Computed values

wurtzite AlN (P63mc), Li on Al's site next to Zn on Al's site, charge 0, spin 3/2, about Cs symmetry, nucleus: N with 3 Al at 1.86 to 1.87 Å and 1 Li at 2.02 Å, 3.29 Å from the atom with the most spin
functional: r2SCAN on HSE06 geometries
remark: in a test radical the isotropic part was over 25% off the all-electron value
isotropic part of the nitrogen-14 hyperfine tensor: 6.76 MHz
axial part b of the ¹⁴N hyperfine interaction (A∥ = a$_{iso}$ + 2b): 2.69 MHz